Computed values

A C atom (bonded to 3 H and Al) of intact adsorbed AlMeCl2 on a-SiO₂ with OH coverage of 4.1 nm⁻² (adsorbed at a surface density of 0.69 × 10¹⁴ per cm²) was studied in r2SCAN on r2SCAN+rVV10 geometries (remark: one small patch, and a learned potential made the glass; the surface is metastable, as it has a lower form), where its ground-state QTAIM charge of C equals -0.76 e, its final-state Bader charge of C, including the core-hole charge equals -1.38 e and its Bader electrons gained by the adsorbate upon core-hole creation (overestimates the charge transfer) equals 0.06.